Computed values

The reaction O-[C4H12NSi]* + Hf(NEtMe)4 → O-Hf(NEtMe)3* + [C4H12NSi]NEtMe (Hf(NEtMe)4 = tetrakis(ethylmethylamido)hafnium) at a full inhibitor layer of bis(dimethylamino)dimethylsilane (bound by SiMe2(NMe2)2 + H* → SiC4H12N* + C2H7N; 2.1 per nm²) on amorphous SiO2 with 4.1×10¹⁴ OH/cm² (1.45 nm² surface unit cell) was studied in r2SCAN+rVV10 (remark: not checked against measurements; an unconfirmed saddle; one patch of a glass that a learned potential made; the slab has a lower form), where its E_TS − E(separated reactants) equals 1.51 eV and its activation barrier from the adsorbed state equals 2.30 eV.
The reaction Hf(MeCp)2Me(OMe) → C14H19HfO* + H* (by C-H scission; Hf(MeCp)2Me(OMe) = methoxo(methyl)bis(methylcyclopentadienyl)hafnium) at a full inhibitor layer of butanal (bound by butanal → C4H7O* + ½ H2; 4.0 per nm²), less one molecule per cell, on bare W(110) (1.48 nm² cell) was studied in r2SCAN+rVV10 (remark: not checked against measurements), where its E_TS − E(separated reactants) equals 0.09 eV, its activation barrier from the adsorbed state equals 1.22 eV, its ΔE‡ shift of the TS level by the inhibitor (inhibited − uninhibited, best site on each) equals 3.03 eV and its energy change of reaction from isolated reactants to adsorbed products equals -0.64 eV.
Within r2SCAN+rVV10, the reaction RuO4 → RuO3* + O* at a full inhibitor layer of benzotriazole (bound by benzotriazole → C6H5N3*; 1.9 per nm²), less one molecule per cell, on clean (0001) surface of ruthenium (1.57 nm² surface unit cell) (remark: not checked against measurements; from a constrained structure, not a true saddle) is found to have an E_TS − E(separated reactants) of -5.18 eV and a ΔE‡ shift of the TS level by the inhibitor (inhibited − uninhibited, best site on each) of 0.08 eV.
Within r2SCAN+rVV10, the reaction O-H* + HfCp2Me2 → O-Hf(C5H5)Me2* + CpH (HfCp2Me2 = bis(cyclopentadienyl)dimethylhafnium) at a full inhibitor layer of trimethoxy(propyl)silane (bound by Si(nPr)(OMe)3 + H* → SiC5H13O2* + CH4O; 2.5 per nm²), less one molecule per cell, on amorphous HfO2 with 6.7 OH per nm² (1.19 nm² cell) (remark: not checked against measurements; from a constrained structure, not a true saddle; one patch of a glass that a learned potential made) is found to have an E_TS − E(separated reactants) of 1.85 eV, an activation barrier from the adsorbed state of 2.89 eV and a ΔE‡ shift of the TS level by the inhibitor (inhibited − uninhibited, best site on each) of 1.88 eV.
Within rev-vdW-DF2//r2SCAN+rVV10, the reaction Hf(NO3)4 → HfN4O12* (with its ring open) at a full inhibitor layer of butanethiol (bound by BuSH → C4H9S* + ½ H2; 6.1 per nm²), less one molecule per cell, on clean (111) surface of copper (1.48 nm² surface unit cell) (remark: not checked against measurements; from a constrained structure, not a true saddle; the inhibitors move aside, over an unknown barrier; the top may be a constrained point on the way into the layer) is found to have an E_TS − E(separated reactants) of 1.57 eV.
The reaction N-H* + Mo(NtBu)2(NMe2)2 → N-Mo(NtBu)2(NMe2)* + HNMe2 (Mo(NtBu)2(NMe2)2 = bis(tert-butylimido)bis(dimethylamido)molybdenum) at a full inhibitor layer of acetic acid (bound by AcOH + NH2* → C2H3O2* + NH3; 4.3 per nm²) on a-Si3N4 with an areal density of 4.3 per nm² for NH2 and 4.3 per nm² for NH (1.16 nm² surface unit cell) was studied in ωB97M-V//r2SCAN+rVV10 (remark: not checked against measurements; an unconfirmed saddle; its edge-sharing tetrahedra may be unusually reactive; one patch of a glass that a learned potential made; the slab has a lower form), where its E_TS − E(separated reactants) equals 0.98 eV and its ΔE‡ shift of the TS level by the inhibitor (inhibited − uninhibited, best site on each) equals 1.40 eV.
The reaction MoOCl4 → MoOCl3* + Cl* on pristine amorphous Al2O3 (1.11 nm² surface unit cell) was studied in HSE06-D3(BJ)//r2SCAN+rVV10 (remark: r2SCAN+rVV10 missed its lab check on barriers; one patch of a glass that a learned potential made), where its E_TS − E(separated reactants) equals -1.30 eV.
The reaction InMe3 → InMe2* + Me* (InMe3 = trimethylindium) at a full inhibitor layer of aniline (bound by aniline → C6H6N* + ½ H2; 2.6 per nm²) on clean (110) surface of molybdenum (1.54 nm² surface unit cell) was studied in optB88-vdW//r2SCAN+rVV10 (remark: not checked against measurements; an unconfirmed saddle), where its E_TS − E(separated reactants) equals 1.16 eV.
Within rev-vdW-DF2//r2SCAN+rVV10, the reaction MoCl5 → MoCl4* + Cl* at a full inhibitor layer of butylphosphonic acid (bound by BuPO3H2 + OH* → PC4H10O3* + H2O; 3.4 per nm²), less one molecule per cell, on amorphous TiO2 with 4.1×10¹⁴ OH/cm² (1.46 nm² surface unit cell) (remark: not checked against measurements; from a constrained structure, not a true saddle; one patch of a glass that a learned potential made; the reference layer relaxed to a lower form) is found to have an E_TS − E(separated reactants) of 0.25 eV, an activation barrier from the adsorbed state of 1.33 eV and a ΔE‡ shift of the TS level by the inhibitor (inhibited − uninhibited, best site on each) of 1.36 eV.
Within rev-vdW-DF2//r2SCAN+rVV10, the reaction WCl5 → WCl4* + Cl* at a full inhibitor layer of aniline (bound by aniline → C6H6N* + ½ H2; 4.5 per nm²), less one molecule per cell, on bare TiN(100) (1.78 nm² cell) (remark: not checked against measurements; from a constrained structure, not a true saddle) is found to have an E_TS − E(separated reactants) of -2.59 eV and a ΔE‡ shift of the TS level by the inhibitor (inhibited − uninhibited, best site on each) of 1.67 eV.
The reaction RuO4 → RuO3* + O* on Cu2O(100) surface bearing 5.6 bridging OH groups per nm², representing the native oxide of copper (1.43 nm² surface unit cell) was studied in HSE06-D3(BJ)//r2SCAN+rVV10 (remark: r2SCAN+rVV10 missed its lab check on barriers; a lower path may exist; a spin crossing wasn't calculated; a structure isn't fully relaxed; its electronic state is in doubt), where its E_TS − E(separated reactants) equals -0.64 eV.
The etch step (*Si)2SiBr2 + Br(g) → (*Si)SiBr3 + *Si• (Br• breaking the Si-Si back bond; once the site has reacted with 1 HBr) on mono-H-terminated Si(111), one H per top-layer Si (surface unit cell of 1.15 nm²) was studied in RPBE//r2SCAN+rVV10 (remark: r2SCAN+rVV10 missed its lab check on barriers; its electronic state is in doubt; semilocal DFT tends to lower or remove radicals' barriers; the path was followed in a higher electronic state; the saddle covers only a later part of the step; without the halogen atom's spin-orbit coupling), where its transition-state energy vs. reactants at infinite separation equals -0.36 eV.
Within r2SCAN on r2SCAN+rVV10 geometries, the reaction Si-O + NH3 → Si-NH2 + H-O of one molecule with one Si-O bond in H-containing amorphous SiOCN (11 at.% H, simulated as Si40O40N18C10H14) (one bond chosen as representative, 1.64 Å long, coordination 4 O at the attacked Si and 2 Si at the leaving O, angle at that O 114°) (remark: barely checked against measurements; the glass is a bond-switching model; probably about 0.2 eV too low, to judge by coupled cluster on molecules; the search may have missed a lower form) is found to have a transition-state energy relative to the gas-phase molecule and pristine glass of 2.15 eV and a barrier to reaction from the molecule's energetically most favourable state beside the bond of 2.26 eV.